Calculated properties

Task: estimate the DFT-r2SCAN result for a Hg substitutional on Ga (Hg<sub>Ga</sub>) in GaInP<sub>2</sub> (Pmn2<sub>1</sub>) (1 in every 8 substituted).
Answer: a 4.025 Å, lattice parameter b 8.074 Å, lattice parameter c 5.696 Å, average distance from the dopant site to its 4 nearest neighbors 2.527 Å and relative change in volume per atom 1.205 %

Task: estimate the GFN1-xTB (tight binding) result for a Ga substitutional on Ge (Ga<sub>Ge</sub>) (next to 4 Ge) in Ge<sub>3</sub>C (P3m1) (1 in every 27 substituted).
Answer: near-Fermi-level density of states (DOS, window half-width ≈ 0.4 eV) 0.148 states/eV per atom

Task: estimate the DFT-PBEsol result for Ni<sub>2</sub>GeSi (P2<sub>1</sub>/m).
Answer: near-Fermi-level density of states (DOS, window half-width ≈ 0.4 eV) 0.324 states/eV per atom

Q: What does MACE-MPA-0 (machine-learned potential) give for Fe substituting for Ni in Ni (Fm-3m) (1 in 27)?
A: The substitution energy E<sub>sub</sub> is -0.30 eV.